First-principles data

At the r2SCAN level, RbTiIO$_6$ (P312, #149) shows a per-atom electron population of the occupied Rb(4p) states of 6.0, an occupied Rb 4p band center relative to the valence band maximum of -7.53 eV, a per-atom electron population of the occupied Ti(3d) states of 1.9, an occupied Ti 3d band center relative to the valence band maximum of -2.54 eV, a per-atom electron population of the occupied I(5p) states of 1.4 and an occupied I 5p band center relative to the valence band maximum of -5.58 eV. According to r2SCAN+rVV10, zinc molybdenum oxide (ZnMoO$_4$) (C2/c, #15) has a m*$_{DOS}$,h of 3.2 m₀, an effective density of states for holes at T = 300 K of 1.5e+20 cm^-3 and an energy separation between the two highest valence bands of 0.10 eV. At the r2SCAN level, magnesium orthotellurate (Mg$_3$TeO$_6$) (P2$_1$/c, #14) shows a theoretical spin-orbit-corrected direct band-gap energy of 4.19 eV. According to r2SCAN+U, magnesium manganese(III) oxide (MgMn$_2$O$_4$) (Cm, #8) has a hole effective mass along b of 1.4 m₀ and a m* of holes at 18° from the normal to (001) of 1.9 m₀. At the r2SCAN+rVV10 level, caesium astatide (CsAt) (Pm$\bar{3}$m, #221) shows a theoretical smallest direct gap of 3.70 eV, a theoretical E$_g$ (with SOC) of 2.86 eV and a theoretical spin-orbit-corrected direct band-gap energy of 2.86 eV. At the r2SCAN level, Rb$_2$TlCd$_2$F$_7$ (I4/mmm, #139) shows a principal component of the electric field gradient at the rubidium site of -3.14 ×10²¹ V/m², a Rb quadrupolar asymmetry parameter η$_Q$ of 0.00, an unsigned quadrupole coupling constant (QCC) of Rb of 10.2 MHz, a highest nuclear quadrupole resonance frequency of rubidium of 5.08 MHz, a principal component of the electric field gradient at the thallium site of 0.70 ×10²¹ V/m² and a Tl quadrupolar asymmetry parameter η$_Q$ of 0.00. According to r2SCAN+rVV10, CeTh3Bi4 (Cmmm) has an average volume per atom of 34.0 Å³ per atom. At the r2SCAN+U level, Sr$_2$InWO$_6$ (P2$_1$/c, #14) shows a shear modulus of 68.3 GPa, an elastic modulus of 179 GPa, a Poisson's ratio of 0.31, a calculated density of 7.09 g/cm^3, a bulk modulus −V(∂P/∂V) of 158 GPa and an A^U of 0.09. According to r2SCAN, La$_2$PdGe (Amm2, #38) has a ΔH$_f$ of -0.90 eV/atom. According to r2SCAN, Ba$_2$SrAg$_3$O$_6$ (P4/mmm, #123) has an average net Bader charge per Ag atom of 0.78 e, an average net Bader charge per Ba atom of 1.56 e, an average net Bader charge per Sr atom of 1.60 e and an average net Bader charge per O atom of -1.18 e. At the r2SCAN level, MnFe$_2$Ir$_5$ (Pbam, #55) shows a d$_{NN}$(Mn–Ir) of 2.62 angstrom and a d$_{NN}$(Fe–Ir) of 2.64 angstrom. At the r2SCAN+rVV10 level, Rb2TeSe4 (C2/m) shows a ΔH$_f$ of -0.75 eV/atom. At the r2SCAN level, SrCrCoP2 (I-4m2, No. 119) shows an average net Bader charge per Sr atom of 1.44 e, an average net Bader charge per Cr atom of 0.88 e, an average net Bader charge per Co atom of 0.09 e and an average net Bader charge per P atom of -1.20 e. At the r2SCAN+rVV10 level, La(H$_2$PO$_2$)$_3$·H$_2$O (P$\bar{1}$, #2) shows a dE_g/dP of 46.4 meV/GPa, a theoretical V(dE_g/dV) of -1.13 eV, a theoretical volume deformation potential of the minimum direct band gap of -1.24 eV and a bulk modulus −V(∂P/∂V) of 24.3 GPa. According to r2SCAN, Sc$_2$Pd$_9$Au (P4/mmm, #123) has an average net Bader charge per Sc atom of 1.67 e, an average net Bader charge per Pd atom of -0.35 e and an average net Bader charge per Au atom of -0.19 e. According to r2SCAN shifted to the HSE06 gap, Li$_3$Ce$_2$TiSe$_6$ (C2/m, #12) has a theoretical energy difference ΔE (absorption onset minus band gap) of 0.29 eV, a direct-transition absorption onset at α = 10 × 10⁴ cm⁻¹ of 4.11 eV, a direct-transition absorption coefficient α(589 nm) of 0.00 per μm and an ideal solar conversion efficiency of a 0.5 micron thick PV cell without phonon-assisted absorption of 10.4 %.